{"formula": "tetragonal SrPd3Ga4", "sg": "P4/mmm, no. 123", "xc": "DFT-r2SCAN", "perceptual lightness L*": 89, "CIELAB a* (+ red, − green)": -3, "CIE b*": 7, "C* (CIELAB color)": 8}
{"formula": "orthorhombic La3Rh4Sn4", "sg": "Immm, no. 71", "xc": "DFT-r2SCAN", "perceptual lightness L*": 76, "CIELAB a* (+ red, − green)": 1, "CIE b*": 0.00, "C* (CIELAB color)": 1}
{"formula": "monoclinic Ba2MgPt2Sn3", "sg": "Cm, no. 8", "xc": "DFT-r2SCAN", "perceptual lightness L*": 73, "CIELAB a* (+ red, − green)": 0.00, "CIE b*": 3, "C* (CIELAB color)": 3}
{"formula": "As8Te9", "sg": "R-3m", "xc": "r²SCAN+rVV10", "perceptual lightness L*": 91, "CIELAB a* (+ red, − green)": -1, "CIE b*": -2, "C* (CIELAB color)": 2}
{"formula": "Ca2PdZn16", "sg": "R3m", "xc": "DFT-r2SCAN", "perceptual lightness L*": 85, "CIELAB a* (+ red, − green)": 1, "CIE b*": 0.00, "C* (CIELAB color)": 1}
{"formula": "Pr3Pt2", "sg": "R-3", "xc": "DFT-r2SCAN", "perceptual lightness L*": 79, "CIELAB a* (+ red, − green)": 1, "CIE b*": 12, "C* (CIELAB color)": 12}
{"formula": "orthorhombic Y3Ru2Si3", "sg": "Cmcm, no. 63", "xc": "DFT-r2SCAN", "perceptual lightness L*": 71, "CIELAB a* (+ red, − green)": 0.00, "CIE b*": 0.00, "C* (CIELAB color)": 0.00}
{"formula": "tetragonal La4Sn2C", "sg": "I4/mmm, no. 139", "xc": "DFT-r2SCAN", "perceptual lightness L*": 71, "CIELAB a* (+ red, − green)": -1, "CIE b*": 1, "C* (CIELAB color)": 2}
{"formula": "orthorhombic SrAu4Si2", "sg": "Cmmm, no. 65", "xc": "DFT-r2SCAN", "perceptual lightness L*": 76, "CIELAB a* (+ red, − green)": 1, "CIE b*": -4, "C* (CIELAB color)": 4}
{"formula": "BaAuSn3", "sg": "I4mm", "xc": "DFT-r2SCAN", "perceptual lightness L*": 81, "CIELAB a* (+ red, − green)": 0.00, "CIE b*": 0.00, "C* (CIELAB color)": 1}
{"formula": "tetragonal LaRhAuSn2", "sg": "P4/nmm, no. 129", "xc": "DFT-r2SCAN", "perceptual lightness L*": 75, "CIELAB a* (+ red, − green)": -2, "CIE b*": 7, "C* (CIELAB color)": 7}
{"formula": "BaCu4SbP2", "sg": "P4/mmm", "xc": "DFT-r2SCAN", "perceptual lightness L*": 65, "CIELAB a* (+ red, − green)": 3, "CIE b*": 9, "C* (CIELAB color)": 9}
{"formula": "hexagonal In3Ga4Ge2", "sg": "P-62m, no. 189", "xc": "DFT-r2SCAN", "perceptual lightness L*": 93, "CIELAB a* (+ red, − green)": 0.00, "CIE b*": -1, "C* (CIELAB color)": 1}
{"formula": "orthorhombic Au5Sn", "sg": "Cmmm, no. 65", "xc": "DFT-r2SCAN", "perceptual lightness L*": 88, "CIELAB a* (+ red, − green)": -1, "CIE b*": 10, "C* (CIELAB color)": 10}
{"formula": "Ca3MgAg8", "sg": "R3m", "xc": "DFT-r2SCAN", "perceptual lightness L*": 91, "CIELAB a* (+ red, − green)": -2, "CIE b*": 14, "C* (CIELAB color)": 15}
{"formula": "hexagonal GaZr4N3", "sg": "P63/mmc, no. 194", "xc": "DFT-r2SCAN", "perceptual lightness L*": 85, "CIELAB a* (+ red, − green)": -4, "CIE b*": 6, "C* (CIELAB color)": 7}